Calculated properties

Within r2SCAN, Sc3WB7 (Cmcm) is found to have a ρλ along the worst axis of 75.8 ×10⁻¹⁶ Ω m².
Sr3TiNb2O9 (P-3m1) was studied in r²SCAN+U, where its ρλ along the worst axis equals 19.0 ×10⁻¹⁶ Ω m² and its degree of transport spin polarisation equals 5 %.
Within r2SCAN, Hf2Ni2Ga (P4/mbm) is found to have a ρλ along the worst axis of 29.0 ×10⁻¹⁶ Ω m².
MnPt2 (Cmcm) was studied in r2SCAN, where its ρλ along the worst axis equals 19.8 ×10⁻¹⁶ Ω m².
Within r2SCAN, NbNi6Al (P4/mmm) is found to have a ρλ along the worst axis of 50.2 ×10⁻¹⁶ Ω m².
LaY2ZrN4 (P2/m) was studied in r2SCAN, where its ρλ along the worst axis equals 21.8 ×10⁻¹⁶ Ω m².
Pd8PtAl2 (C2/m) was studied in r2SCAN, where its ρλ along the worst axis equals 19.5 ×10⁻¹⁶ Ω m².
RbAg3Br6 (P1) was studied in r²SCAN+rVV10, where its ρλ along the worst axis equals 595 ×10⁻¹⁶ Ω m².